Calculated properties

crystal  case  functional  remark  core-level Ga 2p binding-energy shift (relative to its element's mean in the defect-free film) [eV]
amorphous InGaZnO4  Ga atom (neighbours O at 1.83, 1.84 and 1.86 Å; H at 1.60 Å; nearest metal Zn at 2.87 Å; 1.6 Å from the defect) at an O vacancy holding one H (charge +1; as H on metal; the missing O was bonded to 1 In, 1 Ga and 1 Zn; nearest metals Ga at 1.7 Å, Zn at 2.1 Å, In at 2.3 Å, Zn at 2.8 Å and Zn at 3.0 Å)  HSE06 ΔSCF on r²SCAN geometries  not checked against measurements; a learned potential made the glass; without the cell's charged background, about 0.2 eV higher per unit of positive charge  0.06